hydroxylated (111) surface of bixbyite-type In2O3 with a bridging OH coverage of 3.4 nm⁻², surface In atom (bonded to 5 O; 1.5 Å below the adsorbate-free surface's top heavy atom) beside the adsorbed product of the step O-H* + Hf(NEtMe)4 → O-Hf(NEtMe)3* + HNEtMe, coverage 0.56 per nm² by r2SCAN on r2SCAN+rVV10 geometries (remark: the product may have lower forms; less sure, as electrons probably drifted into a level that the hole pulls down) → Bader charge of In (with the core hole, counting its charge) 2.25 e